Simulation summary

1. Cd2GeO4 (cadmium orthogermanate) (Pbam), on the lattice of Cd2SnO4: r2SCAN compression modulus 104 GPa